DFT results

crystal  symmetry  case  functional  result  observed
SnAg2Au3  C2/m  on the lattice of Au3In2Sn  WC  computed energy band gap 0.00 eV  -
SnCdP2 chalcopyrite  -  -  PBEsol  mass per unit volume 4.850 g cm⁻³; average nearest-neighbor distance ⟨dNN⟩ 2.528 angstrom; a 5.891 angstrom; lattice constant c 11.57 angstrom; mean distance d_avg of the 4 nearest atoms from the P site 2.535 angstrom  density 4.85 g/cm³ (chalcopyrite, 298 K, X-ray), a = 5.9 Å
ScInAl2N4  P1  P1 order with 67% unlike pairs  PET-MAD-S 1.6 (machine-learned potential)  B0 164 GPa  -
ordered Cd0.2Zn0.8S  R3m  +2.25% uniaxial strain along [0001]  PET-MAD-S 1.6 (machine-learned potential)  cell volume per atom 20.9 Å³/atom  -